Calculated properties

## alpha-MoB
HSE results
near-Fermi-level density of states (DOS, window half-width ≈ 0.2 eV): 0.271 states/eV per atom

## (100)-oriented Sn2Zn2Ca surface (space group #139), thickness t = 4.5 Å
r²SCAN results
near-Fermi-level density of states (DOS, window half-width ≈ 0.2 eV): 0.281 states/eV per atom